Formula & Symmetry & Functional & Result \\
\hline
TaWIr6 & P-6m2 & r²SCAN & density of states at the Fermi level with spin-orbit coupling 0.41 per eV per atom; cohesion energy calculated with SO coupling 7.24 eV atom⁻¹ \\
Hf4SiC2As & P-6m2 & r²SCAN & density of states at the Fermi level with spin-orbit coupling 0.32 per eV per atom \\
Pt2ZrIn & P63/mmc & r²SCAN & density of states at the Fermi level with spin-orbit coupling 0.52 per eV per atom \\
Zr2CSb & P63/mmc & r²SCAN & density of states at the Fermi level with spin-orbit coupling 0.50 per eV per atom \\
Sc2RuAu & P4/mmm & r²SCAN & density of states at the Fermi level with spin-orbit coupling 0.53 per eV per atom \\
Ti3Pt2Ga2 & C2/m & r²SCAN & density of states at the Fermi level with spin-orbit coupling 0.41 per eV per atom \\
Pa3N4Se & P4/mmm & r²SCAN & density of states at the Fermi level with spin-orbit coupling 0.19 per eV per atom \\
Tl3Pu2O7 & Cmmm & r2SCAN+rVV10 & density of states at the Fermi level with spin-orbit coupling 0.29 per eV per atom \\